First-principles data

An O vacancy holding one H (charge 0; as H on metal; the missing O was bonded to 2 In and 1 Ga; nearest metals Ga at 1.9 Å, In at 2.2 Å, In at 2.3 Å, In at 3.4 Å and In at 3.5 Å) in amorphous In-Ga mixed oxide with a molar In-to-Ga ratio of 2:1 was studied in r2SCAN meta-GGA (remark: not checked against measurements; a learned potential made the glass; this form is never the stable one in HSE06), where its standard deviation of the whole ESR pattern from In, Ga and H hyperfine splittings equals 552.2 mT, its standard deviation of the whole ESR pattern from In, Ga and H hyperfine splittings (without the nucleus that adds most) equals 14.5 mT and its participation ratio of the spin (as a share of a cell of about 180 atoms) equals 0.026.
Within transition-state theory on r2SCAN+rVV10, a single In adatom on monolayer MoS2 (remark: this method missed its lab check on barriers; the saddle is unconfirmed; may depend on the cell and k-mesh) is found to have a rate per path of hopping in the easiest direction (25 °C) of 2.7e+10 s⁻¹ and a rate per path of hopping in the easiest direction (100 °C) of 6.4e+10 s⁻¹.